Al3NiTa2 [R-3m, no. 166] by r²SCAN → Fermi-level DOS including spin-orbit effects 0.48 per eV per atom, atomisation energy per atom including spin-orbit effects 5.58 eV atom⁻¹
Ba2Pt5Si4 [C2/m, no. 12] by r²SCAN → Fermi-level DOS including spin-orbit effects 0.45 per eV per atom
IrLiSn4 [I4/mcm, no. 140] by r²SCAN → Fermi-level DOS including spin-orbit effects 0.19 per eV per atom
In5La2Sn [Pbam, no. 55] by r²SCAN → Fermi-level DOS including spin-orbit effects 0.38 per eV per atom
AuCuIr [P4/nmm, no. 129] by r²SCAN → Fermi-level DOS including spin-orbit effects 0.41 per eV per atom
Mo2NbW [P4/mmm, no. 123] by r²SCAN → Fermi-level DOS including spin-orbit effects 0.46 per eV per atom
Fe4PtTi [F-43m, no. 216] by r²SCAN → Fermi-level DOS including spin-orbit effects 0.92 per eV per atom, atomisation energy per atom including spin-orbit effects 4.95 eV atom⁻¹
K2O12Os3V [Cm, no. 8] by r²SCAN → Fermi-level DOS including spin-orbit effects 0.27 per eV per atom, atomisation energy per atom including spin-orbit effects 5.11 eV atom⁻¹
FeSbTi2 [P2_1/m, no. 11] by r²SCAN → Fermi-level DOS including spin-orbit effects 0.53 per eV per atom
La2PdSn3 [Cm, no. 8] by r²SCAN → Fermi-level DOS including spin-orbit effects 0.53 per eV per atom
CaF12Hg4 [I4/mmm, no. 139] by r²SCAN → Fermi-level DOS including spin-orbit effects 0.31 per eV per atom
AlCTaZr [P-3m1, no. 164] by r²SCAN → Fermi-level DOS including spin-orbit effects 0.34 per eV per atom, atomisation energy per atom including spin-orbit effects 6.72 eV atom⁻¹